Simulation summary

CdO4PRb (space group P21/m) was studied in DFT-r2SCAN, where its electric field gradient (EFG) Vzz at rubidium nuclei equals -4.57 ×10²¹ V/m², its Rb quadrupolar asymmetry parameter ηQ equals 0.57, its size of the Rb NMR quadrupolar coupling CQ equals 14.7 MHz, its maximum rubidium nuclear quadrupole resonance (NQR) frequency equals 7.76 MHz, its electric field gradient (EFG) Vzz at cadmium nuclei equals -2.94 ×10²¹ V/m² and its Cd quadrupolar asymmetry parameter ηQ equals 0.81.
Within r²SCAN+rVV10, Pt2SbTe (space group R3m) is found to have an electric field gradient (EFG) Vzz at antimony nuclei of 5.86 ×10²¹ V/m², a Sb quadrupolar asymmetry parameter ηQ of 0.00, a size of the Sb NMR quadrupolar coupling CQ of 77.0 MHz, a maximum antimony nuclear quadrupole resonance (NQR) frequency of 23.1 MHz, an electric field gradient (EFG) Vzz at tellurium nuclei of -8.87 ×10²¹ V/m² and a Te quadrupolar asymmetry parameter ηQ of 0.00.
Within DFT-r2SCAN, Ag3AlGa4La2 (space group P-4m2) is found to have an electric field gradient (EFG) Vzz at lanthanum nuclei of 6.28 ×10²¹ V/m², a La quadrupolar asymmetry parameter ηQ of 0.36, a size of the La NMR quadrupolar coupling CQ of 31.3 MHz, a maximum lanthanum nuclear quadrupole resonance (NQR) frequency of 6.61 MHz, an electric field gradient (EFG) Vzz at aluminum nuclei of -1.48 ×10²¹ V/m² and an Al quadrupolar asymmetry parameter ηQ of 0.00.
Within DFT-r2SCAN, Cs5Au2Po (space group I4/mcm) is found to have an electric field gradient (EFG) Vzz at polonium nuclei of 7.27 ×10²¹ V/m² and a Po quadrupolar asymmetry parameter ηQ of 0.00.
F6LiMnV (space group P321) was studied in r²SCAN+U, where its electric field gradient (EFG) Vzz at manganese nuclei equals -1.87 ×10²¹ V/m², its Mn quadrupolar asymmetry parameter ηQ equals 0.60, its size of the Mn NMR quadrupolar coupling CQ equals 14.9 MHz, its maximum manganese nuclear quadrupole resonance (NQR) frequency equals 4.21 MHz, its electric field gradient (EFG) Vzz at vanadium nuclei equals -8.80 ×10²¹ V/m² and its V quadrupolar asymmetry parameter ηQ equals 0.49.
Al2Ca3Mg7 (space group R-3m) was studied in DFT-r2SCAN, where its electric field gradient (EFG) Vzz at aluminum nuclei equals -2.31 ×10²¹ V/m², its Al quadrupolar asymmetry parameter ηQ equals 0.00, its size of the Al NMR quadrupolar coupling CQ equals 8.19 MHz and its maximum aluminum nuclear quadrupole resonance (NQR) frequency equals 2.46 MHz.
InSe4Ta (space group C2/m) was studied in r²SCAN+rVV10, where its electric field gradient (EFG) Vzz at indium nuclei equals 13.6 ×10²¹ V/m², its In quadrupolar asymmetry parameter ηQ equals 0.16, its size of the In NMR quadrupolar coupling CQ equals 254 MHz, its maximum indium nuclear quadrupole resonance (NQR) frequency equals 42.2 MHz, its electric field gradient (EFG) Vzz at tantalum nuclei equals 8.29 ×10²¹ V/m² and its Ta quadrupolar asymmetry parameter ηQ equals 0.87.
Within DFT-r2SCAN, Au3InMg (space group P21/m) is found to have an electric field gradient (EFG) Vzz at magnesium nuclei of 1.24 ×10²¹ V/m², a Mg quadrupolar asymmetry parameter ηQ of 0.14, a size of the Mg NMR quadrupolar coupling CQ of 5.98 MHz, a maximum magnesium nuclear quadrupole resonance (NQR) frequency of 1.79 MHz, an electric field gradient (EFG) Vzz at indium nuclei of -4.71 ×10²¹ V/m² and an In quadrupolar asymmetry parameter ηQ of 0.56.
Within DFT-r2SCAN, CuGaN2Ti4 (space group P-6m2) is found to have an electric field gradient (EFG) Vzz at copper nuclei of -6.71 ×10²¹ V/m², a Cu quadrupolar asymmetry parameter ηQ of 0.00, a size of the Cu NMR quadrupolar coupling CQ of 35.7 MHz, a maximum copper nuclear quadrupole resonance (NQR) frequency of 17.8 MHz, an electric field gradient (EFG) Vzz at gallium nuclei of -14.4 ×10²¹ V/m² and a Ga quadrupolar asymmetry parameter ηQ of 0.00.
Within DFT-r2SCAN, In2Ir2PdSnY3 (space group Amm2) is found to have an electric field gradient (EFG) Vzz at palladium nuclei of 4.72 ×10²¹ V/m², a Pd quadrupolar asymmetry parameter ηQ of 0.21, a size of the Pd NMR quadrupolar coupling CQ of 75.3 MHz, a maximum palladium nuclear quadrupole resonance (NQR) frequency of 22.4 MHz, an electric field gradient (EFG) Vzz at indium nuclei of -3.66 ×10²¹ V/m² and an In quadrupolar asymmetry parameter ηQ of 0.96.
Within DFT-r2SCAN, B3CeH12 (space group Fm-3c) is found to have an electric field gradient (EFG) Vzz at boron nuclei of -0.187 ×10²¹ V/m², a B quadrupolar asymmetry parameter ηQ of 0.00, a size of the B NMR quadrupolar coupling CQ of 0.183 MHz, a maximum boron nuclear quadrupole resonance (NQR) frequency of 0.092 MHz, an electric field gradient (EFG) Vzz at hydrogen nuclei of 1.74 ×10²¹ V/m² and a H quadrupolar asymmetry parameter ηQ of 0.17.
Within DFT-r2SCAN, NaCuPuS3 (space group Cmcm) is found to have an electric field gradient (EFG) Vzz at sodium nuclei of 0.27 ×10²¹ V/m², a Na quadrupolar asymmetry parameter ηQ of 0.99, a size of the Na NMR quadrupolar coupling CQ of 0.682 MHz, a maximum sodium nuclear quadrupole resonance (NQR) frequency of 0.393 MHz, an electric field gradient (EFG) Vzz at copper nuclei of -0.61 ×10²¹ V/m² and a Cu quadrupolar asymmetry parameter ηQ of 0.76.
Within DFT-r2SCAN, MgP3O9 (space group Cc) is found to have an electric field gradient (EFG) Vzz at magnesium nuclei of 0.65 ×10²¹ V/m², a Mg quadrupolar asymmetry parameter ηQ of 0.97, a size of the Mg NMR quadrupolar coupling CQ of 3.11 MHz and a maximum magnesium nuclear quadrupole resonance (NQR) frequency of 0.826 MHz.
Within DFT-r2SCAN, Ba2Ga3Sn (space group Pmm2) is found to have an electric field gradient (EFG) Vzz at tin nuclei of -7.00 ×10²¹ V/m² and a Sn quadrupolar asymmetry parameter ηQ of 0.16.
Mg3PdRu2Sn3 (space group P-62m) was studied in DFT-r2SCAN, where its electric field gradient (EFG) Vzz at tin nuclei equals 10.4 ×10²¹ V/m² and its Sn quadrupolar asymmetry parameter ηQ equals 0.29.
Within DFT-r2SCAN, Al5RhY (space group P4/mmm) is found to have an electric field gradient (EFG) Vzz at yttrium nuclei of -1.24 ×10²¹ V/m² and an Y quadrupolar asymmetry parameter ηQ of 0.00.
Within r²SCAN+rVV10, C14H11AgN6O3 (space group P-1) is found to have an electric field gradient (EFG) Vzz at silver nuclei of -15.9 ×10²¹ V/m² and an Ag quadrupolar asymmetry parameter ηQ of 0.49.
Within DFT-r2SCAN, La2AgAl5 (space group Cmcm) is found to have an electric field gradient (EFG) Vzz at silver nuclei of 6.97 ×10²¹ V/m² and an Ag quadrupolar asymmetry parameter ηQ of 0.21.
Within DFT-r2SCAN, CSc2SnZr (space group P4/mmm) is found to have an electric field gradient (EFG) Vzz at scandium nuclei of -10.5 ×10²¹ V/m², a Sc quadrupolar asymmetry parameter ηQ of 0.20, a size of the Sc NMR quadrupolar coupling CQ of 56.1 MHz, a maximum scandium nuclear quadrupole resonance (NQR) frequency of 12.0 MHz, an electric field gradient (EFG) Vzz at zirconium nuclei of -27.2 ×10²¹ V/m² and a Zr quadrupolar asymmetry parameter ηQ of 0.00.
Within r²SCAN+rVV10, La3ScSe8Y3 (space group R-3m) is found to have an electric field gradient (EFG) Vzz at scandium nuclei of 0.07 ×10²¹ V/m², a Sc quadrupolar asymmetry parameter ηQ of 0.00, a size of the Sc NMR quadrupolar coupling CQ of 0.364 MHz and a maximum scandium nuclear quadrupole resonance (NQR) frequency of 0.078 MHz.
Within DFT-r2SCAN, NSc3Zn (space group Imma) is found to have an electric field gradient (EFG) Vzz at zinc nuclei of -0.97 ×10²¹ V/m², a Zn quadrupolar asymmetry parameter ηQ of 0.80, a size of the Zn NMR quadrupolar coupling CQ of 2.85 MHz, a maximum zinc nuclear quadrupole resonance (NQR) frequency of 0.779 MHz, an electric field gradient (EFG) Vzz at nitrogen nuclei of -0.17 ×10²¹ V/m² and a N quadrupolar asymmetry parameter ηQ of 0.38.
Within DFT-r2SCAN, Ga3GeMn6Ru6 (space group R-3m) is found to have an electric field gradient (EFG) Vzz at germanium nuclei of 0.65 ×10²¹ V/m², a Ge quadrupolar asymmetry parameter ηQ of 0.00, a size of the Ge NMR quadrupolar coupling CQ of 3.09 MHz and a maximum germanium nuclear quadrupole resonance (NQR) frequency of 0.515 MHz.
Within r²SCAN+rVV10, C4H20N18O2 (space group P-1) is found to have an electric field gradient (EFG) Vzz at oxygen nuclei of -12.3 ×10²¹ V/m², an O quadrupolar asymmetry parameter ηQ of 0.88, a size of the O NMR quadrupolar coupling CQ of 7.59 MHz and a maximum oxygen nuclear quadrupole resonance (NQR) frequency of 2.05 MHz.
Ag3Cl2F6U (space group C2/m) was studied in r²SCAN+U, where its electric field gradient (EFG) Vzz at chlorine nuclei equals -9.99 ×10²¹ V/m², its Cl quadrupolar asymmetry parameter ηQ equals 0.57, its size of the Cl NMR quadrupolar coupling CQ equals 19.7 MHz and its maximum chlorine nuclear quadrupole resonance (NQR) frequency equals 10.4 MHz.
CeLi2PbSe4 (space group P2/m) was studied in DFT-r2SCAN, where its electric field gradient (EFG) Vzz at lead nuclei equals 4.68 ×10²¹ V/m² and its Pb quadrupolar asymmetry parameter ηQ equals 0.23.
Within r²SCAN+U, Ag2CuPt2O6 (space group C2/m) is found to have an electric field gradient (EFG) Vzz at silver nuclei of -18.1 ×10²¹ V/m², an Ag quadrupolar asymmetry parameter ηQ of 0.00, an electric field gradient (EFG) Vzz at copper nuclei of 23.8 ×10²¹ V/m², a Cu quadrupolar asymmetry parameter ηQ of 0.12, a size of the Cu NMR quadrupolar coupling CQ of 126 MHz and a maximum copper nuclear quadrupole resonance (NQR) frequency of 63.4 MHz.
Within DFT-r2SCAN, B14MgMn (space group Imma) is found to have an electric field gradient (EFG) Vzz at magnesium nuclei of 1.62 ×10²¹ V/m², a Mg quadrupolar asymmetry parameter ηQ of 0.70, a size of the Mg NMR quadrupolar coupling CQ of 7.77 MHz, a maximum magnesium nuclear quadrupole resonance (NQR) frequency of 2.16 MHz, an electric field gradient (EFG) Vzz at manganese nuclei of 9.03 ×10²¹ V/m² and a Mn quadrupolar asymmetry parameter ηQ of 0.88.
Within DFT-r2SCAN, CaOsSi (space group P4/nmm) is found to have an electric field gradient (EFG) Vzz at calcium nuclei of -1.87 ×10²¹ V/m², a Ca quadrupolar asymmetry parameter ηQ of 0.00, a size of the Ca NMR quadrupolar coupling CQ of 1.85 MHz, a maximum calcium nuclear quadrupole resonance (NQR) frequency of 0.396 MHz, an electric field gradient (EFG) Vzz at silicon nuclei of 1.13 ×10²¹ V/m² and a Si quadrupolar asymmetry parameter ηQ of 0.00.
Mg3RhIn4 (space group I4/mmm) was studied in DFT-r2SCAN, where its electric field gradient (EFG) Vzz at indium nuclei equals -6.29 ×10²¹ V/m², its In quadrupolar asymmetry parameter ηQ equals 0.35, its size of the In NMR quadrupolar coupling CQ equals 117 MHz and its maximum indium nuclear quadrupole resonance (NQR) frequency equals 19.4 MHz.
Within r²SCAN+rVV10, C2H2Cl2Cu2N3 (space group Pnna) is found to have an electric field gradient (EFG) Vzz at chlorine nuclei of 7.75 ×10²¹ V/m², a Cl quadrupolar asymmetry parameter ηQ of 0.76, a size of the Cl NMR quadrupolar coupling CQ of 15.3 MHz and a maximum chlorine nuclear quadrupole resonance (NQR) frequency of 8.36 MHz.
MgPd6Zr (space group P4/mmm) was studied in DFT-r2SCAN, where its electric field gradient (EFG) Vzz at magnesium nuclei equals 0.25 ×10²¹ V/m², its Mg quadrupolar asymmetry parameter ηQ equals 0.00, its size of the Mg NMR quadrupolar coupling CQ equals 1.21 MHz, its maximum magnesium nuclear quadrupole resonance (NQR) frequency equals 0.363 MHz, its electric field gradient (EFG) Vzz at zirconium nuclei equals -2.66 ×10²¹ V/m² and its Zr quadrupolar asymmetry parameter ηQ equals 0.00.
Within DFT-r2SCAN, Co3SiZr2 (space group P63/mmc) is found to have an electric field gradient (EFG) Vzz at zirconium nuclei of 4.54 ×10²¹ V/m², a Zr quadrupolar asymmetry parameter ηQ of 0.00, a size of the Zr NMR quadrupolar coupling CQ of 19.3 MHz, a maximum zirconium nuclear quadrupole resonance (NQR) frequency of 5.80 MHz, an electric field gradient (EFG) Vzz at cobalt nuclei of 1.68 ×10²¹ V/m² and a Co quadrupolar asymmetry parameter ηQ of 0.41.